r2SCAN on a learned potential's paths predicts that Vac_{O} migration in barium zirconium tungsten oxide BaZrWO6 (P-31c) (ion charge: -2, path: the easiest) has a migration energy of 1.09 eV.

HSE predicts that migration of the F interstitial in rutile germanium oxide (charge state -1) (remark: this method missed its lab check) has a diffusion barrier along [0 0 1] of 0.07 eV.

CCSD(T) embedded in RPA+ gives migration of the Co interstitial in rutile tin(IV) oxide (charge state +3) (remark: At the highest saddle the closed shell isn't the lowest electronic state; If the spin changes on the way, to 2 unpaired electrons, the barrier in r2SCAN could be as low as 1.11 eV; If the spin changes on the way, to 2 unpaired electrons, the barrier in HSE06 could be as low as 0.92 eV; If the spin changes on the way, to 4 unpaired electrons, the barrier in r2SCAN in the smaller cell could be as low as 1.18 eV; HSE06's own value at that k-point differs by 0.38 eV from that with the cell's usual sampling, so the defect's levels disperse or its state differs; The program warned of excitonic_instability; this method missed its lab check) a diffusion barrier along [0 0 1] of 2.20 eV.

r²SCAN gives migration of the Mg interstitial in 3C-carborundum (F-43m) (charge state +2) a 3D migration barrier of 2.61 eV.

HSE gives migration of the La interstitial in diamond-cubic carbon (charge state +3) (remark: In r2SCAN, with 2 unpaired electrons, a form that isn't compact lies up to 1.6 eV below the one that the barrier counts from; In earlier runs, with structures that HSE06 relaxed itself, its barrier was 2.80 eV, so r2SCAN's may not suit this or the later methods) a 3D migration barrier of 2.35 eV.

r2SCAN on a learned potential's paths gives Ba migration by the vacancy mechanism in Ba2MgIr4Ge4 (Cmcm) (path: the easiest) a migration energy of 0.86 eV.

r²SCAN predicts that Vac_{Br} migration in rock-salt potassium bromide (charge state +1) has an energy barrier of the shortest elementary jump (4.67 Å) of 0.68 eV.

r2SCAN on a learned potential's paths gives Vac_{Li} migration in B32 GaLi (path: the easiest) a migration energy of 0.02 eV.

HSE06 on a learned potential's paths gives Vac_{Ag} migration in Al3AgAs2Te2 (P-4m2) (ion charge: 1, path: the easiest) a migration energy of 0.42 eV.

HSE predicts that migration of the B interstitial in zinc-blende gallium monophosphide (F-43m) (charge state -1) has a 3D migration barrier of 0.91 eV.

r²SCAN predicts that migration of the Si interstitial in zinc-blende ZnSe (charge state +2) (remark: this method missed its lab check) has a 3D migration barrier of 0.63 eV.

HSE gives migration of the In interstitial in β-gallia (C2/m) (charge state +3) (remark: In r2SCAN a form with the displaced host atom further from the guest, or the host further rearranged, lies up to 0.2 eV below the lowest compact form) a migration energy barrier along the [0 1 0] direction of 0.98 eV.

r2SCAN+rVV10 on a learned potential's paths gives Va_{Cs} migration in cesium manganese vanadium sulfide Cs2MnVS4 (Fddd) (ion charge: 1, path: the easiest) a migration energy of 0.58 eV.

r²SCAN gives Na migration by the interstitial mechanism in ZrO2 (P21/c) (monoclinic, charge +1) a barrier to migration along the (-1 0 2) plane of 2.46 eV and an upper bound on the 3D migration barrier of 2.59 eV.

r2SCAN+U on a learned potential's paths gives Vac_{Mn} migration in pyroxmangite (manganese(II) metasilicate) (ion charge: 2, path: the easiest) a migration energy of 1.02 eV.

CCSD(T) embedded in RPA+ predicts that Vac_{O} migration in bixbyite indium sesquioxide (charge state +2) (remark: not checked against measurements) has a migration barrier for the second-shortest hop (2.83 Å) of 1.22 eV.

r2SCAN+U on a learned potential's paths gives Vac_{O} migration in hematite (iron sesquioxide) (ion charge: -2, path: the easiest) a migration energy of 1.27 eV.

CCSD(T) embedded in RPA+ predicts that migration of the Au interstitial in ordered zinc-blende GaInAs2 (charge state +1) (remark: The program warned of gap_may_close; The region's orbitals weren't clearly set apart from the rest in both structures, so the two regions may not be alike) has a hopping barrier within the (0 0 1) plane of 0.49 eV.

RPA+ on HSE06's orbitals predicts that migration of the Ar interstitial in zinc-blende gallium monoarsenide (charge state 0) has a 3D migration barrier of 1.05 eV.

RPA+ on r2SCAN's orbitals gives migration of the Ar interstitial in wurtzite gallium mononitride (charge state 0) (remark: this method missed its lab check) a hopping barrier within the (0 0 1) plane of 1.15 eV.

r²SCAN predicts that migration of the Sb interstitial in zinc-blende boron monoarsenide (F-43m) (charge state +1) has a 3D migration barrier of 3.23 eV.

RPA+ on HSE06's orbitals predicts that migration of the Ag interstitial in polar orthorhombic hafnium dioxide (charge state 0, unpaired electrons: 1) (remark: The program warned of lost_moment; this method missed its lab check) has a diffusion barrier along [0 0 1] of 1.29 eV.

r²SCAN predicts that migration of the H interstitial in rutile titanium(IV) oxide (P42/mnm) (charge state +1) (remark: The test that the top is a first-order saddle didn't settle) has a migration energy barrier along the [0 0 1] direction of 0.69 eV and an upper bound on the 3D migration barrier of 1.04 eV.

RPA+ on r2SCAN's orbitals gives Ni migration by the interstitial mechanism in LaAlO3 (rhombohedral, charge +2) (remark: At the highest saddle the closed shell isn't the lowest electronic state; If the spin changes on the way, to 2 unpaired electrons, the barrier in r2SCAN could be as low as 2.36 eV; If the spin changes on the way, to 2 unpaired electrons, the barrier in HSE06 could be as low as 2.08 eV; r2SCAN's gap at that k-point is only 0.18 eV in one structure, and the RPA is unsure at small gaps; this method missed its lab check) a diffusion barrier along [1 2 -1] of 3.20 eV.

CCSD(T) embedded in RPA+ predicts that migration of the H interstitial in zinc-blende ZnS (charge state +1) (remark: this method missed its lab check) has a 3D migration barrier of 0.68 eV.

RPA+ on HSE06's orbitals predicts that migration of the H interstitial in tetragonal strontium titanium oxide (charge state +1) (remark: this method missed its lab check) has a 3D migration barrier of 0.42 eV.

r²SCAN predicts that Se migration by the vacancy mechanism in Si (diamond-cubic, on Si's site, paired with a vacancy of Si, charge 0, unpaired electrons: 2) (remark: If the spin changes on the way, to 0 unpaired electrons, the barrier in r2SCAN could be as low as 2.00 eV; If the spin changes on the way, to 0 unpaired electrons, the barrier in HSE06 could be as low as 2.01 eV; this method missed its lab check) has a 3D migration barrier of 2.13 eV.

r²SCAN gives migration of the Na interstitial in bixbyite yttrium(III) oxide (charge state +1) (remark: this method missed its lab check) a 3D migration barrier of 1.11 eV.

r²SCAN gives Cl migration by the interstitial mechanism in Y3Al5O12 (Ia-3d) (garnet, charge +1) a 3D migration barrier of 1.30 eV.

HSE06 on a learned potential's paths gives Vac_{Se} migration in zirconium triselenide (ZrSe3) (P21/m) (path: the easiest) a migration energy of 1.78 eV.

RPA+ on HSE06's orbitals gives Vac_{K} migration in rock-salt potassium fluoride (charge state -1) an energy barrier of the shortest elementary jump (3.76 Å) of 0.77 eV.

HSE gives Pd migration by the interstitial mechanism in ZrSiO4 (I41/amd) (zircon-type, charge 0) a migration energy barrier along the [0 0 1] direction of 0.03 eV.